PBEsol run on Al3Cu4GaY2 (Amm2, No. 38) (remark: doubtful: the cell and its end members may not have kept one structure) finished: formation energy referenced to the I4/mmm phases of YCu2Ga2 and YCu2Al2 = -9.805 meV/atom